| Formula | System | Theory | Valence band maximum below the vacuum level [eV] |
|---|---|---|---|
| AcLaS4 | (010) film, about 8 Å thick (on the ordered crystal's own axes), with Y for the outermost Ac | HSE06 | 5.17 |